Simulation summary

In experiments on RbFeSe2 (C2/c), the ordered moment is 2.66 μB (for Fe, moment perpendicular to chain).
Q: What does HSE12s give for RbFeSe2 (C2/c)?
A: The largest spin moment on one atom is 3.880 μB.

Q: What does optB88-vdW give for VIr3 (Pm-3m)?
A: The density of states within about 0.2 eV of the Fermi level is 0.598 states/eV per atom and the mean Fermi velocity is 4.553 10⁵ m/s.